DFT results

monoclinic AgAuSc₂O₄ (#10), temperature: 300, carriers: holes, doping: 19 by phonons at Γ and the response to a field (r²SCAN+rVV10) → static dielectric constant used in AMSET 12.8, effective polar optical phonon energy 63 meV
hexagonal Na₃As (#194), temperature: 300, carriers: electrons, doping: 19 by phonons at Γ and the response to a field (r²SCAN+rVV10) → static dielectric constant used in AMSET 12.7, effective polar optical phonon energy 22 meV